Calculated properties

With HSE06, we obtain for the (110) facet of Cd2SPo in I-42d, #122 (4.4 Å thick layer) a calculated smallest direct gap of 2.645 eV.

With vdW-DF-cx, we obtain for Co4Zn4Sn2SiGe in Imm2, #44 (remark: doubtful: it includes the strain energy of another functional's geometry) an E_mix (ref. Co2Zn2SnSi and Co2Zn2SnGe, both Amm2) of 0.829 meV per atom.